Calculations on BiNi₂Re₂SbO₁₄ in No. 143 with r2SCAN+U+rVV10 yield a calculated density of 6.36 g/cm^3. Calculations on K2Ni3O7 in P-1 with PBEsol yield a calculated density of 4.10 g/cm^3 and an energy relative to competing phases of 31 meV atom⁻¹. Calculations on LaNi₂Ir₃ in No. 38 with r2SCAN yield a calculated density of 14.20 g/cm^3, an energy relative to competing phases of 89 meV atom⁻¹, a cohesive energy of the solid of 6.13 eV/atom and a DOS at E_F of 1.01 per eV per atom. With r2SCAN, we obtain for Hf₃PdGe₃ in No. 12 a calculated density of 11.51 g/cm^3, an energy relative to competing phases of 60 meV atom⁻¹, a cohesive energy of the solid of 5.68 eV/atom and a DOS at E_F of 0.36 per eV per atom. With r2SCAN, we obtain for CaYNiGa3 in P-4m2 a calculated density of 5.39 g/cm^3, an energy relative to competing phases of 14 meV atom⁻¹, a cohesive energy of the solid of 3.87 eV/atom and a DOS at E_F of 0.52 per eV per atom. With r2SCAN, we obtain for Ti12Tl5C8 in P-6m2 a calculated density of 8.00 g/cm^3, an energy relative to competing phases of 20 meV atom⁻¹, a cohesive energy of the solid of 5.86 eV/atom and a DOS at E_F of 0.31 per eV per atom. With r2SCAN+rVV10, we obtain for Ca₂CuH₅ in No. 40 a calculated density of 2.72 g/cm^3, an energy relative to competing phases of -3 meV atom⁻¹ and a cohesive energy of the solid of 3.06 eV/atom. With r2SCAN+U+rVV10, we obtain for Na₇Fe₉O₁₈ in No. 2 a calculated density of 4.21 g/cm^3 and an energy relative to competing phases of 43 meV atom⁻¹.